First-principles data

Formula	Symmetry	System	expt.	Theory	Result
Ru5Si3	Pbam	under biaxial strain of -0.8% in the (001) plane	-	DFT-PBEsol	unit cell dimension a 5.166 angstrom; lattice constant b 9.690 angstrom; unit cell dimension c 4.042 angstrom; crystal density 9.677 g/cm3; mean distance to the closest neighbouring atom 2.417 angstrom; shortest Si–neighbor distance in the first coordination shell 2.353 angstrom
TiSiO4	P-3m1	at 6 GPa	-	DFT-r2SCAN	unit cell dimension a 5.318 angstrom; unit cell dimension c 9.427 angstrom; crystal density 2.013 g/cm3; mean distance to the closest neighbouring atom 1.664 angstrom; shortest Ti–neighbor distance in the first coordination shell 1.749 angstrom; maximum first-shell Ti–neighbour separation r_max 1.795 angstrom
TbFeNi2Sn2	Amm2	-	-	DFT-PBE	unit cell dimension a 4.196 angstrom; lattice constant b 16.37 angstrom; unit cell dimension c 9.337 angstrom
Zr3Ga2	P4/mbm	-	a = 7.349, c = 3.692 Å (U3Si2 type)	DFT-PBEsol	unit cell dimension a 7.288 angstrom; unit cell dimension c 3.648 angstrom; crystal density 7.081 g/cm3; mean distance to the closest neighbouring atom 2.697 angstrom
Sn2S3Se	Pmc21	-1% uniaxial strain along [010]	-	PBE+D3(BJ)	unit cell dimension a 3.719 angstrom; lattice constant b 6.352 angstrom; unit cell dimension c 11.85 angstrom; crystal density 4.894 g/cm3; mean distance to the closest neighbouring atom 2.595 angstrom; shortest S–neighbor distance in the first coordination shell 2.568 angstrom
Fe7Ga5BSi2	Pmma	-	-	DFT-PBE	unit cell dimension a 11.09 angstrom; lattice constant b 2.752 angstrom; unit cell dimension c 11.46 angstrom
GdCoAl4	Pmma	-	-	PBE+U	unit cell dimension a 7.637 angstrom; lattice constant b 4.001 angstrom; unit cell dimension c 6.782 angstrom
InGaSeTe	R3m	-	-	r2SCAN+D3(BJ)	unit cell dimension a 4.034 angstrom; unit cell dimension c 25.34 angstrom; crystal density 5.455 g/cm3; mean distance to the closest neighbouring atom 2.624 angstrom